Computed values

Ca4PdZn (space group P4/mmm) was studied in DFT-HSE06 (remark: doubtful: it includes the strain energy of another functional's geometry), where its energy of formation equals -0.32 eV per atom.

Ge3S3SeTe2 (space group P31m) was studied in HSE06+D3(BJ), where its energy of formation equals -0.12 eV per atom.

C5Ge4Si3 (space group P3m1) was studied in PET-OMat-S (machine-learned potential), where its energy of formation equals 0.59 eV per atom.

LiAgTeBr6 (space group R3) was studied in PET-MAD-S 1.6+D3(BJ) (machine-learned potential), where its energy of formation equals -0.92 eV per atom.

BaScTe2F (space group P4/mmm) was studied in DFT-r2SCAN, where its energy of formation equals -2.42 eV per atom.

InB2N3 (space group P3m1) was studied in DFT-HSE06, where its energy of formation equals -0.05 eV per atom.

LaAgBi2 (space group P4/nmm) was studied in r2SCAN+SOC, where its energy of formation equals -0.67 eV per atom.

TiNbRh2Pt2Zn2 (space group C222) was studied in DFT-r2SCAN, where its energy of formation equals -0.76 eV per atom.

CaMgSe2 (space group R3m) was studied in DFT-HSE06 (remark: doubtful: it includes the strain energy of another functional's geometry), where its energy of formation equals -1.71 eV per atom.

Within PET-MAD-S 1.6 (machine-learned potential), CsCdYF6 (space group P312) is found to have an energy of formation of -3.45 eV per atom.

Within DFT-HSE06, Li2CdSnTe4 (space group I-42m) is found to have an energy of formation of -0.68 eV per atom.

Within DFT (LDA), NiAgTe (space group P4/nmm) (remark: doubtful: it includes the strain energy of another functional's geometry) is found to have an energy of formation of 0.06 eV per atom.

Within DFT-HSE06, Rb2LiSb (space group Cmcm) is found to have an energy of formation of -0.53 eV per atom.

Li3AgGe2O6 (space group P21) was studied in r2SCAN+D3(BJ), where its energy of formation equals -1.78 eV per atom.

CoCu2In (space group P4/mmm) was studied in SCAN (remark: doubtful: the run may have ended in a false, metastable or unconverged electronic or spin state), where its energy of formation equals 0.17 eV per atom.

Ga4NPAs2 (space group Pm) was studied in DFT-PBEsol, where its energy of formation equals -0.24 eV per atom.

Ba4Cu3Au (space group P-6m2) was studied in DFT-PBEsol, where its energy of formation equals -0.19 eV per atom.

Within PET-MAD-S 1.6 (machine-learned potential), HfNb2Mo (space group Immm) is found to have an energy of formation of -0.08 eV per atom.

Nb3C2 (space group R-3c) was studied in r2SCAN+SOC, where its energy of formation equals -0.66 eV per atom.

AgAlSTe (space group Cc) was studied in r2SCAN+D3(BJ)+SOC, where its energy of formation equals -0.64 eV per atom.

TaNb2Mn (space group Immm) was studied in DFT-r2SCAN, where its energy of formation equals 0.03 eV per atom.

HfZrLi2 (space group P4mm) was studied in DFT-PBEsol, where its energy of formation equals 0.10 eV per atom.

Within DFT-r2SCAN, MgHg5S5Se (space group Cm) is found to have an energy of formation of -0.45 eV per atom.

CsCaIrH6 (space group F-43m) was studied in RPA@r2SCAN, where its energy of formation equals -0.38 eV per atom.